Computed values

At the DFT-PBEsol level, BaSrO4 in C2/m (1 + 1 superlattice) (remark: doubtful: the cells may differ in a second way, such as a distortion that only some of them made, so their differences needn't come from the stated change) shows a theoretical energy gap of 2.31 eV.